B2 YRh (Pm-3m, cubic) was studied in BLYP, where its μ_spin(Rh) equals 0.00 μ_B.